With LDA, we obtain for a sheet of ZnAl2S4 (two layers, parallel, S over Al) a density of states within about 0.2 eV of the Fermi energy of 0.109 states/eV per atom.

Calculations on a nanosheet of tantalum disulfide (bilayer, one layer rotated by 180°, S directly above Ta) with r2SCAN+D3(BJ) yield a density of states within about 0.2 eV of the Fermi energy of 0.516 states/eV per atom and a binding energy per unit area between the two layers of 0.417 J m-2.

With PBE+D2, we obtain for a sheet of NbS2 (two layers, turned 180°, S over S) a density of states within about 0.2 eV of the Fermi energy of 0.564 states/eV per atom.

With LDA, we obtain for a nanosheet of Bi3 N4 (bilayer, one layer rotated by 180°, N directly above Bi) a density of states within about 0.2 eV of the Fermi energy of 0.562 states/eV per atom and a binding energy per unit area between the two layers of 0.990 J m-2.

Calculations on a nanosheet of S1 Se1 Ti1 (bilayer, parallel stacking, Se over S) with r2SCAN yield a density of states within about 0.2 eV of the Fermi energy of 0.190 states/eV per atom.

With LDA, we obtain for a nanosheet of vanadium ditelluride (bilayer, 0° twist, Te over deeper-lying Te) a density of states within about 0.2 eV of the Fermi energy of 0.834 states/eV per atom and a maximum atom-resolved spin moment of 0.000 Bohr magnetons.

Calculations on a nanosheet of cobalt dioxide (bilayer, parallel stacking, O over Co) with r2SCAN+D3(BJ) yield a density of states within about 0.2 eV of the Fermi energy of 0.657 states/eV per atom, a spin polarization near EF of -99.44 %, a maximum atom-resolved spin moment of 0.725 Bohr magnetons and a binding energy per unit area between the two layers of 0.313 J m-2.

With r2SCAN, we obtain for a nanosheet of vanadium disulfide (bilayer, one layer rotated by 180°, S directly above V) a density of states within about 0.2 eV of the Fermi energy of 0.114 states/eV per atom, a spin polarization near EF of -46.68 % and a maximum atom-resolved spin moment of 0.950 Bohr magnetons.

With PBE+D3(BJ), we obtain for a nanosheet of Br1 C1 Ga1 (remark: doubtful) a density of states within about 0.2 eV of the Fermi energy of 0.135 states/eV per atom.

With PBE+D3, we obtain for a sheet of InPN2 (two layers, parallel, N over In) a density of states within about 0.2 eV of the Fermi energy of 0.216 states/eV per atom.

With LDA, we obtain for a sheet of InBiPBr (two layers, turned 180°, Bi over P) (remark: doubtful) a density of states within about 0.2 eV of the Fermi energy of 0.192 states/eV per atom.

With PBE, we obtain for a nanosheet of Hf1 Se1 Te1 (bilayer, parallel stacking, Te over Se) a density of states within about 0.2 eV of the Fermi energy of 0.199 states/eV per atom.

Calculations on a sheet of HfSTe (two layers, parallel, S over Te) with PBE+D3(BJ) yield a density of states within about 0.2 eV of the Fermi energy of 0.323 states/eV per atom and a binding energy per unit area between the two layers of 0.276 J m-2.

With rev-vdW-DF2, we obtain for a nanosheet of iron(II) bromide a density of states within about 0.2 eV of the Fermi energy of 0.940 states/eV per atom, a spin polarization near EF of -100 % and a maximum atom-resolved spin moment of 3.452 Bohr magnetons.

Calculations on a sheet of VTeSe (two layers, parallel, Se over a hollow) with vdW-DF (remark: doubtful) yield a density of states within about 0.2 eV of the Fermi energy of 0.281 states/eV per atom and a spin polarization near EF of -28.27 %.

With PW91, we obtain for a nanosheet of cobalt ditelluride (bilayer, parallel stacking, Te over Co) a density of states within about 0.2 eV of the Fermi energy of 0.577 states/eV per atom.